{"formula": "amorphous-phase InGaZnO4", "case": "Zn atom (bonded to 4 O at 1.88 to 2.05 Å), melt-quench model no. 4, without defects", "xc": "DFT (r2SCAN)", "remark": "such values missed their lab check; a learned potential made the glass", "quadrupole coupling C_Q of ⁶⁷Zn [MHz]": -22.8, "field-gradient asymmetry η": 0.76}
{"formula": "amorphous mixed oxide of indium, gallium and zinc in the atomic proportions 2:1:1", "case": "Zn atom (neighbours O at 1.95, 2.00 and 2.01 Å; H at 1.65 Å; nearest metal Zn at 3.02 Å; 1.65 Å from the defect) at an O vacancy holding one H (charge -1; as H on metal; the missing O was bonded to 1 In, 1 Ga and 2 Zn; nearest metals In at 1.8 Å, Zn at 2.0 Å, Zn at 2.3 Å, Ga at 2.7 Å and Ga at 3.5 Å)", "xc": "HSE06 on r2SCAN geometries", "remark": "such values missed their lab check; a learned potential made the glass; it may ionize in a larger cell; metals trap two of the electrons, and in HSE06 such forms are almost never as stable as charge +1", "quadrupole coupling C_Q of ⁶⁷Zn [MHz]": 20.0, "field-gradient asymmetry η": 0.69}
{"formula": "amorphous ternary oxide containing indium and zinc in a mole ratio of 1 to 3", "case": "Zn atom (bonded to 4 O; 2.68 Å from the defect) (the lower in coupling of 2 such) at interstitial H (charge +1; as a hydroxyl; nearest metals Zn at 2.5 Å, Zn at 2.5 Å, Zn at 2.5 Å, Zn at 2.6 Å and Zn at 2.7 Å)", "xc": "HSE06 on r2SCAN geometries", "remark": "such values missed their lab check; a learned potential made the glass; the sign means little, as η is near 1", "quadrupole coupling C_Q of ⁶⁷Zn [MHz]": -17.2}
{"formula": "amorphous ternary oxide containing gallium and zinc in a mole ratio of 5 to 1", "case": "Zn atom (bonded to 4 O at 1.88 to 2.11 Å), melt-quench model no. 2, without defects", "xc": "r2SCAN with semicore states", "remark": "such values missed their lab check; a learned potential made the glass", "quadrupole coupling C_Q of ⁶⁷Zn [MHz]": 41.8}